Calculated properties

Task: estimate the r²SCAN result for Zr2TaNb2N5 (Imm2) (+3% uniaxial strain along [100], other dimensions held).
Answer: N(E) within ~0.2 eV of E_F 0.371 states/eV per atom and σ (uniaxial, tension positive) 13.32 GPa